Computed values

Crystal	Symmetry	Case	Theory	Remark	Surface energy [J/m2]
Sc5PdGa4	P4/mmm	(110) surface, 4.7 Å film	hybrid DFT (HSE06)	doubtful: it includes the strain energy of another functional's geometry	1.29